freestanding ZrO<sub>2</sub> membrane with (111) faces and 5 cation layers, derived from the monoclinic P21/c polymorph, uncapped, biaxial strain: +3% by r²SCAN+rVV10 (remark: not checked against measurements) => eff. coordination no., cation layer 1 from the surface, avg. of both faces 5.2, eff. coordination no., cation layer 2 from the surface, avg. of both faces 6.6, eff. coordination no., cation layer 3 from the surface, avg. of both faces 6.6
freestanding Hf<sub>0.5</sub>Zr<sub>0.5</sub>O<sub>2</sub> membrane with (100) faces and 6 cation layers, derived from the antipolar orthorhombic Pbca polymorph, bare 1×2 slab, Hf and Zr on alternating cation planes, indices based on a 10.0 × 5.2 × 5.1 Å unit cell by r²SCAN+rVV10 (remark: not checked against measurements) => eff. coordination no., cation layer 1 from the surface, avg. of both faces 5.4, eff. coordination no., cation layer 2 from the surface, avg. of both faces 6.8, eff. coordination no., cation layer 3 from the surface, avg. of both faces 6.9
unsupported 7-cation-layer HfO<sub>2</sub> (101) slab cleaved from the centrosymmetric orthorhombic Pbcn phase, indices in the a, b, c = 4.9, 5.7, 5.2 Å setting, adsorbate-free by r²SCAN+rVV10 (remark: not checked against measurements) => effective coordination number (ECN) in cation layer 1, counting from the face with higher E<sub>vac</sub> 4.9, effective coordination number (ECN) in cation layer 2, counting from the face with higher E<sub>vac</sub> 5.4, effective coordination number (ECN) in cation layer 3, counting from the face with higher E<sub>vac</sub> 5.8, effective coordination number (ECN) in cation layer 4, counting from the face with higher E<sub>vac</sub> 5.9, effective coordination number (ECN) in cation layer 5, counting from the face with higher E<sub>vac</sub> 5.8, effective coordination number (ECN) in cation layer 6, counting from the face with higher E<sub>vac</sub> 5.5
free-standing brookite TiO<sub>2</sub>(001) slab with 6 cation layers, hkl in the 9.2 × 5.4 × 5.1 Å cell setting, 7 H<sub>2</sub>O/50 Å² adsorbed on each face by r²SCAN+rVV10 (remark: not checked against measurements) => eff. coordination no., cation layer 1 from the surface, avg. of both faces 5.5, eff. coordination no., cation layer 2 from the surface, avg. of both faces 5.8, eff. coordination no., cation layer 3 from the surface, avg. of both faces 5.8
free-standing Al<sub>2</sub>O<sub>3</sub>(001) (θ parent phase, C2/m, thickness of 6 cation layers), indexed on a 11.8 × 2.9 × 5.6 Å cell, 2×1 cell, with 2 × (O replaced by NH) on each face per 34 Å² cell by r²SCAN+rVV10 (remark: not checked against measurements) => eff. coordination no., cation layer 1 from the surface, avg. of both faces 4.4, eff. coordination no., cation layer 2 from the surface, avg. of both faces 4.6, eff. coordination no., cation layer 3 from the surface, avg. of both faces 4.9
free-standing wz-AlN(11-20) (bulk space group P6_3mc, thickness of 16 cation layers), adsorbate-free by r²SCAN+rVV10 (remark: not checked against measurements) => eff. coordination no., cation layer 1 from the surface, avg. of both faces 3.0, eff. coordination no., cation layer 2 from the surface, avg. of both faces 4.0, eff. coordination no., cation layer 3 from the surface, avg. of both faces 4.0, eff. coordination no., cation layer 4 from the surface, avg. of both faces 4.0, eff. coordination no., cation layer 5 from the surface, avg. of both faces 4.0, eff. coordination no., cation layer 6 from the surface, avg. of both faces 4.0
8-cation-layer α-Ga<sub>2</sub>O<sub>3</sub>(01-12) slab (corundum, R-3c) in vacuum, hkl in the 5.0 × 5.0 × 13.4 Å cell setting, 1 HF/27 Å² adsorbed on each face by r²SCAN+rVV10 (remark: not checked against measurements) => eff. coordination no., cation layer 1 from the surface, avg. of both faces 5.0, eff. coordination no., cation layer 2 from the surface, avg. of both faces 5.6, eff. coordination no., cation layer 3 from the surface, avg. of both faces 5.7, eff. coordination no., cation layer 4 from the surface, avg. of both faces 5.7
free-standing wz-ZnO(10-10) (bulk space group P6_3mc, thickness of 6 cation layers), double-sided adsorption, 3 H<sub>2</sub>O per side per (2×1) cell of 34 Å² by r²SCAN+rVV10 (remark: not checked against measurements) => eff. coordination no., cation layer 1 from the surface, avg. of both faces 4.0, eff. coordination no., cation layer 2 from the surface, avg. of both faces 4.0, eff. coordination no., cation layer 3 from the surface, avg. of both faces 4.0
a free-standing (0001) film of 6 cation layers cut from wurtzite (P63mc) GaN, 2×2 cell, with 3 × (OH⁻ added on the positive face and H⁺ added on the negative face) per 35 Å² cell by r²SCAN+rVV10 (remark: not checked against measurements) => ECoN in cation layer 1 (numbered from the positive face of the polarization) 3.9, ECoN in cation layer 2 (numbered from the positive face of the polarization) 4.0, ECoN in cation layer 3 (numbered from the positive face of the polarization) 4.0, ECoN in cation layer 4 (numbered from the positive face of the polarization) 4.0, ECoN in cation layer 5 (numbered from the positive face of the polarization) 4.0, ECoN in cation layer 6 (numbered from the positive face of the polarization) 4.0